Calculated properties

Compound	Case	Method	Remark	Result
single Mn adatom on suspended graphene with one C vacancy, biaxially stretched by 4%	-	rev-vdW-DF2 on r2SCAN+rVV10 geometries	the same calculation in r2SCAN+rVV10 missed its lab check	binding energy at the most stable site, relative to the free atom (positive = bound) 7.18 eV; transition-state energy for penetration relative to the free atom -5.81 eV; energy of the most strongly bound site measured from the adatom state on the pristine sheet -6.72 eV; energy change from an adatom on the pristine sheet to the transition state for crossing the sheet -5.35 eV
a-HfO<sub>2</sub> with an OH site density of 6.7 sites/nm²	H2O adsorbed on a full inhibitor layer of butylphosphonic acid (bound by BuPO3H2 + OH* → PC4H10O3* + H2O; 3.3 per nm²), slab cell with a surface area of 1.19 nm²	transition-state theory on r2SCAN+rVV10	this method missed its lab check on layers' densities and losses; includes a rearrangement of the surface; one patch of a glass that a learned potential made	activation energy for molecular desorption from the Arrhenius equation at 250 °C 0.80 eV; lg(A/s⁻¹) for desorption of the undissociated molecule, T = 250 °C 17.1; log10 k<sub>des</sub> (k<sub>des</sub> in s⁻¹) for desorption of the intact molecule at 150 °C 7.5; log10 k<sub>des</sub> (k<sub>des</sub> in s⁻¹) for desorption of the intact molecule at 250 °C 9.4; log10 k<sub>des</sub> (k<sub>des</sub> in s⁻¹) for desorption of the intact molecule at 350 °C 10.6; log10 k<sub>des</sub> (k<sub>des</sub> in s⁻¹) for desorption of the intact molecule at 450 °C 11.5
NaCl-type LuS	-	TASK	not checked against measurements	ρλ at constant λ 9.39 ×10⁻¹⁶ Ω m²
gaseous Sn(NMe2)3(OiPr)	-	PBE0-D3(BJ)	-	permanent dipole moment 0.75 D; energy of the highest-lying occupied molecular orbital -5.80 eV; calculated HOMO-LUMO energy gap 5.51 eV; zero-point energy (ZPE) 900.5 kJ mol⁻¹; standard molar entropy S°_m(298 K) 633 J/(mol K); wavenumber of the strongest IR-active mode in the harmonic approximation 2957 1/cm